First-principles data

r²SCAN predicts that C1b MnAuSb has a closest Mn–Au contact distance of 2.74 angstrom and a closest Mn–Sb contact distance of 2.74 angstrom.

r²SCAN predicts that hexagonal intermetallic SrCa4InAl5 (#187) has an elastic constant C11 of 80.4 GPa, an elastic constant C12 of 25.1 GPa, an elastic constant C13 of 19.9 GPa, an elastic constant C33 of 84.6 GPa and an elastic constant C44 of 18.5 GPa.